Simulation summary

Q: What does RPBE//rev-vdW-DF2 give for the loss of one F atom from adsorbed OCFO to the Ir(100) surface, leaving CO$_{2}$* and F* (remark: the saddle is mainly another motion than the bond's breaking)?
A: The activation barrier from the adsorbed reactant is 0.88 eV.

Task: estimate the RPBE//rev-vdW-DF2 result for the reaction N2H4* → NH2NH* + H* on Mo(321) precovered with 6.3 Br per nm² (1.11 nm² cell) (remark: the barrier may be too high, as the path starts above the reactants' lowest state).
Answer: activation barrier from the adsorbed reactant 0.73 eV, reverse activation barrier from the separately adsorbed products 1.44 eV and energy of the transition state less that on the clean surface, both relative to the gas 0.57 eV